First-principles data

Within WC, PrMo2Si2C in P4/mmm (-2.25% biaxial strain in the (001) plane) (remark: 4f levels left out) is found to have a calculated energy band gap of 0.00 eV. Measurements on Mg0.5Zn0.5O (alloy) find a band gap of 4.5 eV (film). MgZnO2 in I-42d (+0.75% biaxial strain in the (001) plane) was studied in HSE06, where its calculated energy band gap equals 3.68 eV. Cu5AgSe in P4/mmm was studied in optB88-vdW, where its calculated energy band gap equals 0.00 eV. MoNiCuAl in P4mm was studied in r²SCAN+rVV10, where its calculated energy band gap equals 0.00 eV.